Task: estimate the r2SCAN+rVV10 result for an unsupported (111) nanosheet comprising 6 cationic layers of orthorhombic Pca21-HfO2 (polar axis c, with 1 × (OH⁻ added on the positive face and H⁺ added on the negative face), doped with 2 N for O and 1 O vacancy per 45 Å² cell, dopants in the outermost cation layer at the polarization's positive face) (remark: not checked against measurements; includes a lasting rearrangement of the host).
Answer: smallest separation between nitrogen and a vacant oxygen site 2.57 Å, distance between the two closest N atoms 3.43 Å, shortest distance from O vacancy to N 2.91 Å and bond-vector change averaged over bonds far from the dopants 0.00 Å